We ran RPBE//rev-vdW-DF2 on atomic Al adsorbed on Al/Cu-terminated θ-CuAl2(101) (remark: the same calculation in rev-vdW-DF2 missed its lab check) and found that its formation energy (against Al(s)) is 0.04 eV.